Relaxed structures from a DFT study of Sb on Hf's site in HfSiO4 (I41/amd)

They can include metastable forms and reference structures, such as a clean host or a free molecule. Learned potentials proposed many of the starting structures, and made any amorphous part.

A periodic cell (Hf29O120SbSi30, charge -5), relaxed in HSE06:
180
Lattice="9.8718 3.2906 8.9562 3.2906 -9.8718 -8.9562 -3.2906 9.8718 -8.9562" pbc="T T T"
O 0.013 0.423 -16.741
Si 0.009 1.642 -15.671
O 1.187 -1.702 -15.306
O 1.191 1.671 -14.574
Hf 3.328 1.627 -14.177
O 3.066 -0.431 -13.852
O -0.019 3.733 -13.099
Si 3.577 -1.565 -12.689
Hf -0.017 1.647 -12.696
O 4.311 1.613 -12.354
O 2.097 -4.926 -12.284
O 1.919 1.679 -12.141
O 2.176 -1.529 -11.664
O 4.395 -2.119 -11.304
Si 3.281 -4.939 -11.175
Si 3.23 1.629 -11.193
Hf -0.02 4.938 -11.195
O -0.045 0.428 -10.771
O -0.087 2.873 -10.764
O 6.588 2.887 -10.576
O 6.358 0.181 -10.262
O 3.317 -6.187 -10.139
O 3.303 0.43 -10.08
O 3.291 2.846 -10.101
O 3.114 -3.816 -10.021
Hf 3.283 -8.242 -9.717
Hf 3.285 -1.698 -9.671
Si -0.018 1.649 -9.709
Hf 3.295 4.92 -9.697
Si 6.53 1.615 -9.633
O 1.212 -1.662 -9.337
O 1.196 4.927 -9.292
O 5.348 4.946 -9.252
O -1.228 4.956 -9.292
O 5.282 -1.819 -9.082
O 1.208 1.692 -8.651
O -1.233 8.206 -8.671
O 5.345 -4.863 -8.646
O 7.781 1.638 -8.558
O 5.349 1.746 -8.499
Hf 3.257 -4.95 -8.193
Si 6.58 -1.669 -8.176
Hf 3.298 1.64 -8.201
Si -0.016 4.946 -8.215
Si 6.585 4.929 -8.215
O 3.306 -7.026 -7.8
O 3.262 3.714 -7.783
O 3.265 6.118 -7.824
O 3.199 -2.878 -7.734
O 3.278 -0.42 -7.744
O 0.181 -0.392 -7.209
O 6.636 -2.86 -7.054
O 6.587 -0.439 -7.103
O -0.008 3.736 -7.138
O 6.603 3.734 -7.112
O 6.572 6.136 -7.126
O -0.008 6.158 -7.143
Hf 6.575 -4.946 -6.713
Si 3.292 -1.645 -6.696
Hf 6.58 1.648 -6.694
Hf 0 1.654 -6.731
Si 3.282 4.937 -6.721
Hf 0.003 8.26 -6.711
O 4.481 8.131 -6.386
O 2.086 8.197 -6.408
O 2.056 -4.968 -6.288
O 4.484 -4.912 -6.299
O 8.658 1.64 -6.27
O 2.081 1.686 -6.295
O 4.506 1.656 -6.249
O 4.507 4.904 -5.664
O 8.647 4.94 -5.661
O 4.525 -1.654 -5.641
O 2.109 -1.629 -5.593
O 8.678 -1.594 -5.639
O 2.076 4.942 -5.639
Si 3.272 -4.933 -5.224
Hf 6.607 -1.649 -5.218
Si 9.897 1.641 -5.229
Si 3.282 1.676 -5.204
Hf 6.574 4.942 -5.236
Hf 0.01 5 -5.215
Si 3.234 8.387 -5.196
O 6.525 -6.128 -4.834
O 6.589 -3.718 -4.771
O 6.593 0.434 -4.785
O 0.051 0.474 -4.848
O -0.003 2.892 -4.805
O 6.6 2.861 -4.791
O 0.099 7.049 -4.815
O 6.565 7.007 -4.805
O 9.877 -3.622 -4.251
O 3.297 -3.72 -4.15
O 9.874 2.864 -4.167
O 3.396 7.006 -4.231
O 9.921 0.442 -4.138
O 3.297 0.453 -4.141
O 3.281 2.885 -4.129
O 1.919 8.904 -4.008
Sb 3.499 10.532 -4.001
Si 6.569 -4.954 -3.725
Hf 9.89 -1.655 -3.726
Hf 3.321 -1.634 -3.728
Si 6.615 1.648 -3.71
Si 0.006 1.664 -3.748
Hf 3.3 5.021 -3.734
Si 6.543 8.222 -3.726
O 5.394 -1.645 -3.319
O 7.811 -1.637 -3.309
O 5.373 4.923 -3.325
O 7.78 4.946 -3.328
O 1.217 4.964 -3.281
O 1.336 -1.645 -3.236
O 5.352 -4.958 -2.653
O 1.223 1.635 -2.68
O 7.838 1.641 -2.655
O 5.389 1.653 -2.652
O 7.794 8.251 -2.683
O 7.77 -4.949 -2.64
O 5.397 8.141 -2.588
Hf 9.87 -5.104 -2.291
Hf 9.983 1.649 -2.266
Hf 3.178 8.262 -2.281
Si 6.598 -1.65 -2.234
Hf 3.3 1.666 -2.236
Si 6.577 4.936 -2.244
O 9.883 -2.895 -1.858
O 3.356 6.132 -1.853
O 3.332 -2.861 -1.826
O 9.917 -0.452 -1.822
O 3.334 -0.424 -1.827
O 3.275 3.722 -1.799
O 6.576 -2.871 -1.179
O 6.587 -0.43 -1.181
O 6.58 3.717 -1.188
O 6.547 10.301 -1.176
O 6.605 6.127 -1.148
Si 9.883 -1.695 -0.772
Si 3.292 -1.641 -0.757
Hf 6.607 1.642 -0.72
Si 3.282 4.956 -0.75
Hf 6.531 8.209 -0.749
O 2.07 1.625 -0.383
O 11.108 -4.92 -0.3
O 8.683 1.645 -0.329
O 4.491 1.669 -0.335
O 4.523 8.126 -0.249
O 8.657 -1.653 0.283
O 11.061 -1.738 0.344
O 4.498 -1.639 0.306
O 4.49 4.939 0.334
O 8.659 4.922 0.341
Si 9.899 1.648 0.735
Si 3.263 1.666 0.729
Hf 6.558 11.504 0.738
Hf 6.578 -1.642 0.766
Hf 6.575 4.9 0.756
O 6.6 0.439 1.12
O 6.596 2.854 1.092
O 6.568 9.432 1.148
O 6.613 7.004 1.188
O 3.196 0.422 1.746
O 3.113 2.918 1.729
O 9.968 0.416 1.781
Hf 9.804 -1.651 2.227
Si 6.595 8.234 2.237
Si 6.582 1.641 2.258
O 5.371 4.93 2.638
O 7.796 4.934 2.64
O 5.133 1.807 2.919
O 8.029 1.823 2.956
O 7.816 8.283 3.3
Hf 9.879 1.679 3.7
Si 6.583 4.953 3.736
O 9.835 -0.445 4.133
O 6.582 3.826 4.848
O 8.831 1.665 5.521
O 8.68 4.938 6.298
Si 9.918 1.639 6.694
O 9.864 2.845 7.788

A periodic cell (Hf29O120SbSi30, charge -2, net moment 1 μB), relaxed in HSE06:
180
Lattice="9.8718 3.2906 8.9562 3.2906 -9.8718 -8.9562 -3.2906 9.8718 -8.9562" pbc="T T T"
O -0.001 0.25 -16.416
Si 0 1.645 -15.628
O 1.237 -1.759 -15.209
O 1.219 1.645 -14.528
Hf 3.277 1.646 -14.184
O 3.288 -0.433 -13.776
O -0.001 3.74 -13.105
Si 3.299 -1.634 -12.688
Hf 0 1.645 -12.688
O 2.082 -4.939 -12.269
O 2.08 1.648 -12.253
O 4.5 1.636 -12.277
O 2.084 -1.608 -11.618
O 4.514 -1.598 -11.619
Si 3.292 -4.883 -11.18
Si 3.297 1.654 -11.193
Hf -0.013 4.941 -11.198
O 0 0.431 -10.776
O 6.596 0.428 -10.778
O 6.565 2.844 -10.801
O 0 2.859 -10.777
O 3.296 -3.62 -10.173
O 3.3 0.451 -10.109
O 3.286 2.866 -10.119
O 3.285 -5.997 -10.02
Sb 3.291 -8.226 -9.703
Hf 3.296 -1.62 -9.698
Si 0 1.645 -9.703
Si 6.588 1.647 -9.708
Hf 3.266 4.941 -9.708
O 1.221 -1.641 -9.286
O 5.373 -1.637 -9.286
O -1.221 4.931 -9.286
O 1.195 4.946 -9.296
O 5.265 4.941 -9.232
O 5.378 -4.917 -8.611
O 1.214 1.646 -8.629
O 7.784 1.626 -8.611
O 5.369 1.656 -8.643
O -1.199 8.21 -8.604
Hf 3.288 -4.928 -8.171
Si 6.581 -1.645 -8.209
Hf 3.295 1.658 -8.207
Si -0.009 4.942 -8.213
Si 6.528 4.937 -8.225
O 3.287 -2.831 -7.806
O 3.297 -0.416 -7.78
O 3.253 3.729 -7.787
O 3.243 6.159 -7.786
O 3.291 -6.831 -7.46
O -0.003 3.725 -7.152
O 6.598 -2.855 -7.133
O 6.565 -0.436 -7.133
O 6.584 3.728 -7.136
O 0.009 6.145 -7.128
O 6.591 6.146 -7.138
Hf 6.571 -4.936 -6.722
Si 3.294 -1.638 -6.714
Hf 0 1.645 -6.717
Hf 6.591 1.645 -6.722
Si 3.28 4.944 -6.717
Hf -0.006 8.226 -6.711
O 2.053 -4.822 -6.253
O 4.523 -4.821 -6.253
O 8.64 1.53 -6.253
O 2.095 1.646 -6.301
O 4.515 1.657 -6.339
O 2.079 8.238 -6.3
O 4.502 8.215 -6.3
O 4.506 4.965 -5.66
O 4.509 -1.67 -5.645
O 2.083 -1.638 -5.637
O 8.654 -1.62 -5.645
O 2.078 4.933 -5.629
O 8.653 4.936 -5.572
Si 3.288 -4.906 -5.212
Hf 6.581 -1.645 -5.224
Si 3.321 1.648 -5.237
Si 9.875 1.615 -5.212
Hf -0.001 4.923 -5.221
Hf 6.594 4.935 -5.228
Si 3.291 8.226 -5.224
O 0 0.426 -4.877
O 0 2.864 -4.877
O 6.574 -6.144 -4.812
O 6.606 -3.718 -4.804
O 6.556 0.427 -4.804
O 6.589 2.853 -4.812
O 0.029 7.011 -4.789
O 6.584 7.014 -4.82
O 9.756 -3.704 -4.196
O 3.406 0.413 -4.196
O 3.405 2.883 -4.196
O 3.279 -3.711 -4.11
O 9.883 0.421 -4.11
O 9.873 2.841 -4.148
O 3.279 7.015 -4.149
O 3.302 9.438 -4.149
Si 0 1.645 -3.777
Si 6.574 -4.933 -3.735
Hf 9.871 -1.656 -3.727
Hf 3.291 -1.635 -3.727
Si 6.589 1.642 -3.735
Hf 3.291 4.93 -3.738
Si 6.573 8.215 -3.732
O 5.372 -1.662 -3.316
O 1.208 -1.643 -3.313
O 7.791 -1.629 -3.316
O 1.21 4.926 -3.311
O 5.372 4.945 -3.321
O 7.792 4.933 -3.297
O 1.396 1.644 -2.989
O 5.352 -4.93 -2.669
O 7.811 1.639 -2.669
O 5.358 8.179 -2.663
O 7.788 8.189 -2.662
O 7.767 -4.94 -2.643
O 5.396 1.649 -2.643
Hf 9.864 -4.939 -2.278
Hf 3.299 1.648 -2.278
Si 6.581 -1.645 -2.24
Hf 9.885 1.64 -2.242
Si 6.575 4.927 -2.236
Hf 3.291 8.226 -2.24
O 3.279 -2.858 -1.806
O 9.852 -2.848 -1.838
O 3.31 -0.442 -1.838
O 9.883 -0.433 -1.806
O 3.307 3.737 -1.845
O 3.275 6.153 -1.822
O 6.572 -2.854 -1.163
O 6.59 -0.437 -1.163
O 6.586 3.715 -1.163
O 6.571 6.13 -1.153
O 6.576 10.201 -1.217
Hf 6.606 1.64 -0.751
Si 3.283 4.934 -0.752
Si 9.874 -1.653 -0.741
Si 3.289 -1.638 -0.741
Hf 6.576 8.201 -0.741
O 10.933 -4.941 -0.429
O 2.229 1.651 -0.429
O 4.607 1.64 -0.276
O 8.677 1.635 -0.34
O 4.499 8.218 -0.33
O 8.655 -1.661 0.329
O 4.507 -1.63 0.329
O 4.503 4.925 0.314
O 8.658 4.936 0.328
O 11.071 -1.629 0.352
Hf 6.581 -1.645 0.747
Si 3.344 1.644 0.731
Si 9.881 1.639 0.744
Hf 6.577 4.923 0.749
Hf 6.584 11.509 0.785
O 6.629 0.422 1.17
O 6.619 2.852 1.17
O 6.575 6.997 1.176
O 6.585 9.412 1.15
O 3.28 0.435 1.818
O 9.863 0.436 1.828
O 3.288 2.853 1.82
O 9.875 2.856 1.804
Hf 9.878 -1.645 2.245
Si 6.592 1.637 2.239
Si 6.578 8.219 2.242
O 5.357 4.924 2.617
O 7.777 4.935 2.656
O 5.366 1.616 3.296
O 7.794 1.648 3.327
O 7.789 8.219 3.319
Hf 9.873 1.658 3.736
Si 6.551 4.933 3.719
O 9.842 -0.43 4.168
O 6.467 3.698 4.76
Hf 6.581 1.651 5.218
O 8.662 1.655 5.645
O 8.476 4.936 5.967
Si 9.871 1.592 6.732
O 9.877 2.706 7.892

A periodic cell (Hf29O120SbSi30, charge -1), relaxed in HSE06:
180
Lattice="9.8718 3.2906 8.9562 3.2906 -9.8718 -8.9562 -3.2906 9.8718 -8.9562" pbc="T T T"
O -0.001 0.371 -16.614
Si 0 1.645 -15.633
O 1.221 -1.68 -15.241
O 1.217 1.646 -14.556
Hf 3.292 1.649 -14.178
O 3.291 -0.426 -13.77
O 0 3.729 -13.103
Si 3.295 -1.632 -12.689
Hf 0 1.645 -12.681
O 2.079 -4.913 -12.281
O 2.08 1.65 -12.261
O 4.503 1.646 -12.274
O 2.081 -1.615 -11.618
O 4.51 -1.613 -11.618
Si 3.289 -4.867 -11.199
Si 3.294 1.656 -11.193
Hf -0.01 4.938 -11.199
O 0 0.433 -10.778
O 6.589 0.43 -10.778
O 6.571 2.848 -10.79
O 0 2.858 -10.778
O 3.292 -3.635 -10.152
O 3.287 -6.015 -10.076
O 3.298 0.451 -10.112
O 3.285 2.867 -10.118
Sb 3.29 -8.227 -9.702
Hf 3.296 -1.619 -9.698
Si 0 1.645 -9.703
Si 6.583 1.645 -9.704
Hf 3.264 4.941 -9.707
O 1.221 -1.64 -9.287
O 5.372 -1.636 -9.286
O -1.221 4.93 -9.287
O 1.195 4.943 -9.293
O 5.28 4.938 -9.253
O 5.377 -4.924 -8.616
O 1.212 1.645 -8.628
O 7.785 1.633 -8.616
O 5.367 1.652 -8.632
O -1.203 8.216 -8.615
Hf 3.29 -4.935 -8.206
Si 6.581 -1.645 -8.209
Hf 3.292 1.656 -8.206
Si -0.011 4.94 -8.212
Si 6.513 4.935 -8.207
O 3.293 -2.847 -7.798
O 3.296 -0.423 -7.785
O 3.261 3.726 -7.787
O 3.258 6.155 -7.787
O 3.291 -6.952 -7.658
O 6.588 -2.856 -7.132
O 6.575 -0.435 -7.132
O -0.004 3.726 -7.144
O 6.558 3.725 -7.124
O -0.001 6.148 -7.131
O 6.562 6.145 -7.126
Hf 6.578 -4.935 -6.718
Si 3.294 -1.643 -6.717
Hf 0 1.645 -6.724
Hf 6.585 1.645 -6.718
Si 3.277 4.941 -6.716
Hf -0.002 8.23 -6.715
O 2.07 -4.901 -6.285
O 4.511 -4.899 -6.283
O 2.084 1.645 -6.302
O 8.652 1.608 -6.283
O 4.506 1.65 -6.314
O 2.079 8.234 -6.301
O 4.502 8.219 -6.301
O 4.506 -1.654 -5.641
O 2.082 -1.643 -5.642
O 8.656 -1.637 -5.641
O 2.072 4.936 -5.635
O 4.494 4.946 -5.645
O 8.654 4.935 -5.6
Si 3.29 -4.926 -5.221
Hf 6.581 -1.645 -5.225
Si 3.3 1.646 -5.228
Si 9.873 1.636 -5.221
Hf -0.004 4.937 -5.227
Hf 6.58 4.932 -5.222
Si 3.291 8.226 -5.225
O 6.579 -6.144 -4.807
O 6.59 -3.721 -4.808
O 0.001 0.428 -4.849
O 6.572 0.43 -4.808
O -0.001 2.863 -4.849
O 6.583 2.853 -4.807
O 0.01 7.023 -4.804
O 6.581 7.008 -4.814
O 9.835 -3.716 -4.166
O 3.328 0.425 -4.166
O 3.326 2.866 -4.164
O 3.285 -3.721 -4.135
O 9.877 0.43 -4.135
O 9.872 2.852 -4.147
O 3.284 7.015 -4.148
O 3.298 9.438 -4.148
Si 0 1.645 -3.772
Si 6.579 -4.932 -3.732
Hf 3.291 -1.642 -3.731
Hf 9.871 -1.649 -3.731
Si 6.584 1.641 -3.732
Hf 3.287 4.934 -3.734
Si 6.577 8.213 -3.733
O 1.211 -1.668 -3.325
O 5.371 -1.652 -3.317
O 7.792 -1.639 -3.317
O 5.369 4.935 -3.318
O 7.791 4.932 -3.305
O 1.209 4.955 -3.323
O 1.275 1.645 -2.791
O 5.359 -4.931 -2.664
O 7.783 -4.934 -2.651
O 5.38 1.643 -2.651
O 7.804 1.64 -2.664
O 5.362 8.194 -2.662
O 7.791 8.197 -2.662
Hf 9.871 -4.937 -2.243
Si 6.581 -1.645 -2.24
Hf 3.292 1.646 -2.243
Hf 9.882 1.643 -2.243
Si 6.577 4.925 -2.237
Hf 3.291 8.227 -2.24
O 3.284 -2.859 -1.817
O 9.86 -2.849 -1.833
O 3.303 -0.441 -1.833
O 9.878 -0.432 -1.817
O 3.301 3.733 -1.834
O 3.282 6.151 -1.822
O 6.572 -2.854 -1.163
O 6.591 -0.436 -1.163
O 6.587 3.715 -1.162
O 6.574 6.13 -1.156
O 6.58 10.216 -1.196
Hf 6.608 1.64 -0.751
Si 3.29 -1.643 -0.745
Si 9.872 -1.647 -0.745
Si 3.289 4.936 -0.748
Hf 6.576 8.2 -0.742
O 10.951 -4.939 -0.373
O 2.212 1.649 -0.373
O 4.591 1.644 -0.297
O 8.677 1.638 -0.337
O 4.5 8.217 -0.33
O 8.657 -1.654 0.329
O 4.505 -1.637 0.329
O 11.075 -1.635 0.341
O 4.504 4.929 0.325
O 8.659 4.936 0.329
Hf 6.581 -1.645 0.748
Si 3.359 1.647 0.75
Si 9.883 1.641 0.744
Hf 6.579 4.925 0.75
Hf 6.582 11.516 0.75
O 6.614 0.426 1.169
O 6.611 2.855 1.169
O 6.576 7.004 1.171
O 6.579 9.428 1.158
O 3.31 0.437 1.83
O 9.873 0.433 1.825
O 3.313 2.857 1.832
O 9.876 2.855 1.812
Hf 9.874 -1.649 2.242
Si 6.595 1.641 2.24
Si 6.577 8.224 2.239
O 5.366 4.931 2.642
O 7.788 4.936 2.654
O 5.377 1.635 3.311
O 7.8 1.645 3.321
O 7.789 8.224 3.314
Hf 9.876 1.644 3.729
Si 6.572 4.935 3.728
O 9.862 -0.442 4.152
O 6.546 3.715 4.792
Hf 6.585 1.647 5.222
O 8.663 1.626 5.633
O 8.597 4.936 6.165
Si 9.873 1.577 6.714
O 9.875 2.724 7.836

A periodic cell (Hf29O120SbSi30, net moment 1 μB), relaxed in HSE06:
180
Lattice="9.8718 3.2906 8.9562 3.2906 -9.8718 -8.9562 -3.2906 9.8718 -8.9562" pbc="T T T"
O 0 0.413 -16.703
Si 0 1.645 -15.651
O 1.214 -1.658 -15.251
O 1.214 1.645 -14.578
Hf 3.291 1.646 -14.176
O 3.291 -0.434 -13.766
O -0.001 3.726 -13.101
Si 3.292 -1.644 -12.688
Hf 0 1.645 -12.68
O 2.079 -4.94 -12.274
O 2.08 1.646 -12.267
O 4.503 1.645 -12.273
O 2.081 -1.642 -11.611
O 4.504 -1.641 -11.611
Si 3.29 -4.924 -11.2
Si 3.293 1.648 -11.193
Hf -0.003 4.938 -11.195
O 0.001 0.433 -10.778
O 6.585 0.433 -10.78
O -0.001 2.858 -10.778
O 6.579 2.855 -10.784
O 3.29 -6.114 -10.089
O 3.291 -3.713 -10.123
O 3.294 0.437 -10.116
O 3.292 2.859 -10.117
Sb 3.291 -8.227 -9.701
Hf 3.292 -1.639 -9.702
Si 0 1.645 -9.702
Si 6.583 1.646 -9.703
Hf 3.285 4.938 -9.703
O 1.214 -1.646 -9.288
O 5.37 -1.644 -9.287
O -1.214 4.937 -9.288
O 1.209 4.939 -9.289
O 5.359 4.936 -9.282
O 5.37 -4.932 -8.622
O 1.212 1.646 -8.627
O 5.371 1.648 -8.627
O 7.792 1.642 -8.622
O -1.21 8.224 -8.621
Hf 3.29 -4.926 -8.199
Si 6.581 -1.645 -8.21
Hf 3.293 1.648 -8.21
Si -0.002 4.938 -8.212
Si 6.569 4.936 -8.205
O 3.291 -2.85 -7.796
O 3.292 -0.43 -7.793
O 3.287 3.726 -7.794
O 3.286 6.149 -7.794
O 3.29 -6.994 -7.747
O 6.583 -2.856 -7.132
O 6.58 -0.434 -7.132
O -0.001 3.726 -7.138
O 6.585 3.724 -7.131
O 0 6.148 -7.133
O 6.585 6.147 -7.131
Hf 6.58 -4.934 -6.718
Si 3.291 -1.641 -6.716
Hf 0 1.645 -6.725
Hf 6.583 1.643 -6.718
Si 3.289 4.938 -6.717
Hf 0.001 8.226 -6.716
O 2.076 -4.923 -6.295
O 4.503 -4.923 -6.295
O 2.081 1.647 -6.304
O 4.505 1.648 -6.307
O 8.66 1.633 -6.295
O 2.079 8.227 -6.302
O 4.502 8.225 -6.302
O 2.08 -1.644 -5.64
O 4.503 -1.646 -5.64
O 8.659 -1.644 -5.64
O 2.079 4.937 -5.639
O 4.503 4.939 -5.642
O 8.658 4.936 -5.621
Si 3.289 -4.932 -5.22
Hf 6.581 -1.645 -5.224
Si 3.295 1.647 -5.229
Si 9.873 1.641 -5.22
Hf 0 4.936 -5.229
Hf 6.581 4.935 -5.219
Si 3.291 8.226 -5.224
O 6.579 -6.147 -4.809
O 6.582 -3.724 -4.809
O 0 0.432 -4.828
O 6.58 0.433 -4.809
O 0 2.859 -4.828
O 6.583 2.856 -4.809
O 0.003 7.014 -4.807
O 6.581 7.015 -4.81
O 9.859 -3.724 -4.154
O 3.303 0.433 -4.154
O 3.303 2.86 -4.154
O 3.288 -3.722 -4.142
O 9.874 0.431 -4.142
O 9.873 2.855 -4.145
O 3.29 7.015 -4.147
O 3.292 9.438 -4.147
Si 0 1.645 -3.754
Si 6.577 -4.935 -3.732
Hf 3.293 -1.644 -3.731
Hf 9.87 -1.647 -3.731
Si 6.586 1.644 -3.732
Hf 3.291 4.936 -3.733
Si 6.579 8.225 -3.732
O 1.212 -1.642 -3.318
O 5.37 -1.647 -3.317
O 7.792 -1.644 -3.317
O 1.211 4.932 -3.318
O 5.369 4.936 -3.316
O 7.792 4.935 -3.311
O 5.365 -4.935 -2.656
O 7.786 -4.936 -2.653
O 1.233 1.645 -2.703
O 5.376 1.645 -2.653
O 7.797 1.644 -2.656
O 5.368 8.222 -2.655
O 7.791 8.223 -2.655
Hf 9.862 -4.937 -2.25
Si 6.581 -1.645 -2.239
Hf 3.3 1.646 -2.25
Hf 9.875 1.643 -2.239
Si 6.579 4.933 -2.237
Hf 3.291 8.226 -2.239
O 3.288 -2.856 -1.822
O 9.868 -2.856 -1.827
O 3.294 -0.434 -1.827
O 9.875 -0.435 -1.822
O 3.293 3.726 -1.828
O 3.287 6.148 -1.824
O 6.58 -2.856 -1.162
O 6.583 -0.434 -1.162
O 6.58 3.722 -1.161
O 6.578 6.144 -1.16
O 6.581 10.294 -1.167
Si 3.29 -1.643 -0.746
Si 9.872 -1.647 -0.746
Hf 6.587 1.644 -0.747
Si 3.289 4.935 -0.747
Hf 6.58 8.22 -0.746
O 11.05 -4.937 -0.36
O 2.113 1.646 -0.36
O 4.513 1.645 -0.326
O 8.663 1.642 -0.333
O 4.502 8.225 -0.331
O 4.503 -1.642 0.331
O 8.66 -1.649 0.331
O 11.081 -1.643 0.335
O 4.501 4.933 0.329
O 8.66 4.935 0.33
Hf 6.581 -1.645 0.746
Si 9.874 1.643 0.744
Hf 6.579 4.933 0.746
Si 3.303 1.645 0.751
Hf 6.582 11.507 0.757
O 6.586 0.432 1.162
O 6.585 2.855 1.162
O 6.58 7.011 1.163
O 6.581 9.432 1.16
O 3.287 0.434 1.825
O 9.872 0.433 1.824
O 3.287 2.857 1.825
O 9.873 2.856 1.818
Hf 9.871 -1.645 2.24
Si 6.582 1.643 2.239
Si 6.58 8.222 2.24
O 5.367 4.933 2.649
O 7.791 4.935 2.652
O 5.369 1.642 3.314
O 7.793 1.645 3.317
O 7.792 8.225 3.316
Hf 9.872 1.645 3.727
Si 6.577 4.934 3.727
O 9.869 -0.433 4.15
O 6.569 3.721 4.802
Hf 6.581 1.645 5.224
O 8.661 1.649 5.638
O 8.639 4.936 6.254
Si 9.872 1.633 6.713
O 9.873 2.823 7.824

A periodic cell (Hf29O120SbSi30, charge +1), relaxed in HSE06:
180
Lattice="9.8718 3.2906 8.9562 3.2906 -9.8718 -8.9562 -3.2906 9.8718 -8.9562" pbc="T T T"
O 0 0.455 -16.791
Si 0 1.645 -15.67
O 1.209 -1.639 -15.258
O 1.209 1.645 -14.602
Hf 3.289 1.643 -14.174
O 3.292 -0.441 -13.763
O -0.002 3.723 -13.099
Si 3.29 -1.655 -12.687
Hf 0 1.645 -12.678
O 2.079 -4.973 -12.266
O 2.08 1.643 -12.274
O 4.503 1.645 -12.272
O 2.081 -1.663 -11.605
O 4.499 -1.663 -11.605
Si 3.291 -4.987 -11.2
Si 3.291 1.64 -11.194
Hf 0.003 4.938 -11.191
O 0.001 0.433 -10.779
O 6.582 0.437 -10.782
O -0.001 2.857 -10.779
O 6.59 2.862 -10.778
O 3.291 -6.227 -10.104
O 3.29 -3.793 -10.105
O 3.29 0.425 -10.12
O 3.297 2.853 -10.117
Sb 3.291 -8.227 -9.703
Hf 3.289 -1.656 -9.708
Si 0 1.645 -9.703
Si 6.585 1.647 -9.703
Hf 3.301 4.934 -9.697
O 1.208 -1.652 -9.289
O 5.368 -1.651 -9.288
O -1.208 4.943 -9.289
O 1.22 4.936 -9.286
O 5.438 4.935 -9.3
O 5.362 -4.944 -8.627
O 1.212 1.646 -8.626
O 5.375 1.645 -8.623
O 7.801 1.653 -8.627
O -1.217 8.235 -8.627
Hf 3.289 -4.919 -8.189
Si 6.581 -1.645 -8.211
Hf 3.293 1.642 -8.214
Si 0.005 4.937 -8.211
Si 6.632 4.936 -8.205
O 3.29 -7.037 -7.835
O 3.289 -2.855 -7.796
O 3.288 -0.436 -7.8
O 3.308 3.726 -7.8
O 3.309 6.144 -7.8
O 6.577 -2.857 -7.133
O 6.585 -0.433 -7.133
O 0.002 3.726 -7.131
O 6.619 3.724 -7.139
O 0.001 6.148 -7.133
O 6.617 6.149 -7.138
Hf 6.582 -4.933 -6.718
Si 3.288 -1.641 -6.717
Hf 0 1.645 -6.727
Hf 6.581 1.642 -6.718
Si 3.3 4.935 -6.718
Hf 0.004 8.222 -6.717
O 2.081 -4.942 -6.302
O 4.496 -4.944 -6.303
O 2.078 1.647 -6.306
O 4.503 1.646 -6.303
O 8.666 1.654 -6.303
O 2.079 8.224 -6.303
O 4.502 8.229 -6.303
O 2.077 -1.646 -5.639
O 4.5 -1.642 -5.64
O 8.662 -1.649 -5.64
O 2.086 4.938 -5.642
O 4.512 4.934 -5.642
O 8.662 4.937 -5.645
Si 3.289 -4.937 -5.217
Hf 6.581 -1.645 -5.224
Si 3.289 1.647 -5.231
Si 9.873 1.646 -5.218
Hf 0.003 4.934 -5.231
Hf 6.583 4.939 -5.218
Si 3.291 8.226 -5.224
O 6.582 -6.149 -4.81
O 6.578 -3.726 -4.809
O -0.001 0.436 -4.803
O 6.585 0.436 -4.809
O 0.001 2.855 -4.803
O 6.581 2.859 -4.81
O -0.002 7.005 -4.807
O 6.579 7.022 -4.807
O 3.29 -3.723 -4.146
O 9.88 -3.73 -4.146
O 3.282 0.44 -4.146
O 9.872 0.432 -4.146
O 3.284 2.854 -4.147
O 9.874 2.858 -4.143
O 3.293 7.015 -4.146
O 3.288 9.438 -4.146
Si 6.576 -4.938 -3.732
Hf 3.294 -1.646 -3.731
Hf 9.869 -1.645 -3.731
Si 0 1.645 -3.735
Si 6.586 1.647 -3.732
Hf 3.295 4.94 -3.731
Si 6.582 8.236 -3.73
O 1.212 -1.608 -3.31
O 5.369 -1.642 -3.316
O 7.793 -1.649 -3.316
O 1.213 4.9 -3.311
O 5.369 4.936 -3.316
O 7.791 4.938 -3.317
O 7.791 -4.938 -2.653
O 5.372 1.647 -2.653
O 5.372 -4.938 -2.648
O 1.19 1.646 -2.614
O 7.79 1.647 -2.648
O 5.373 8.244 -2.649
O 7.791 8.244 -2.649
Hf 9.855 -4.937 -2.26
Hf 3.307 1.646 -2.26
Si 6.581 -1.645 -2.238
Hf 9.869 1.643 -2.235
Si 6.58 4.941 -2.237
Hf 3.291 8.226 -2.237
O 3.29 -2.851 -1.825
O 9.88 -2.865 -1.822
O 3.283 -0.426 -1.822
O 9.872 -0.439 -1.825
O 3.282 3.719 -1.822
O 3.29 6.144 -1.825
O 6.587 -2.858 -1.161
O 6.575 -0.432 -1.161
O 6.574 3.728 -1.16
O 6.581 6.156 -1.163
O 6.582 10.374 -1.149
Hf 6.583 8.237 -0.752
Si 3.288 -1.641 -0.746
Si 9.874 -1.649 -0.746
Hf 6.571 1.647 -0.741
Si 3.287 4.934 -0.746
O 11.163 -4.935 -0.345
O 1.999 1.645 -0.345
O 4.434 1.646 -0.344
O 8.651 1.645 -0.329
O 4.504 8.232 -0.332
O 11.089 -1.654 0.329
O 4.499 -1.645 0.333
O 8.664 -1.646 0.333
O 4.496 4.936 0.333
O 8.66 4.935 0.33
Hf 6.581 -1.645 0.744
Si 9.867 1.644 0.745
Hf 6.579 4.939 0.742
Si 3.24 1.645 0.751
Hf 6.582 11.5 0.768
O 6.563 0.437 1.156
O 6.564 2.855 1.156
O 6.583 7.017 1.156
O 6.583 9.436 1.16
O 3.255 0.432 1.818
O 9.871 0.433 1.823
O 3.253 2.857 1.817
O 9.869 2.855 1.825
Hf 9.868 -1.641 2.239
Si 6.572 1.646 2.238
Si 6.583 8.222 2.24
O 5.368 4.935 2.653
O 7.794 4.934 2.65
O 5.359 1.647 3.314
O 7.786 1.644 3.314
O 7.795 8.227 3.317
Hf 9.869 1.647 3.725
Si 6.582 4.934 3.725
O 9.873 -0.424 4.15
O 6.588 3.727 4.809
Hf 6.577 1.642 5.225
O 8.658 1.681 5.645
O 8.682 4.935 6.343
Si 9.871 1.696 6.712
O 9.871 2.936 7.809
